Calculated properties

perovskite calcium zirconium sulfide (space group Pnma), at a temperature of 300 K; r²SCAN; κ<sub>ph</sub> 2.1 W/mK; isotopically pure κ<sub>ph</sub> 2.1 W/mK; lattice thermal conductivity at a grain size of 100 nm 1.7 W/mK; lattice contribution to the thermal diffusivity 1.2 mm²/s; isochoric heat capacity Cv 1.71 MJ/(m³ K); heat-capacity-weighted anharmonic phonon linewidth as a percentage of frequency 3.2